- α-cristobalite SiO<sub>2</sub>(101) surface with 4.9 single silanols/nm², etch step (*NH)SiF2(CH3) + HF(g) + NH3(g) → *NH2 + NH3(g) + SiF3(CH3)(g) (HF breaking the last Si-N back bond, with NH3 as the proton's relay), computational cell spanning 1.63 nm² in the surface plane: transition-state theory on HSE06-D3(BJ)//r2SCAN+rVV10 with a CCSD(T) cluster correction (remark: r2SCAN+rVV10 missed its lab check on barriers; a lower path may exist; a proton is already shared or passed in the adsorbed state; the products lie above the transition state) log10 of the forward rate constant (s⁻¹) at 25 °C, starting from the adsorbed reactant 4.8, log10 of the forward rate constant (s⁻¹) at 250 °C, starting from the adsorbed reactant 8.5, log10 of the forward rate constant (s⁻¹) at 600 °C, starting from the adsorbed reactant 10.6